Ge(100)-(2×1) with one SH–H pair on every dimer, SH all on the same side of the row, recoil ejection of H from the surface, T = 0 K, cell area A = 1.28 nm², outward recoil ⊥ surface, H bound to 1 surface Ge, height −0.89 Å relative to the topmost atom by r2SCAN meta-GGA (remark: Bader's method divides the host's own bonds unreliably) -> mean Bader charge ⟨q_Ge⟩ of its bonding partners before the recoil 0.30 e